Calculated properties

With r²SCAN, we obtain for rhombohedral K₂Ir(IO₃)₆ in R3̄ an average Bader charge of K of 0.89 e, an average Bader charge of Ir of 1.91 e, an average Bader charge of I of 2.67 e and an average Bader charge of O of -1.09 e.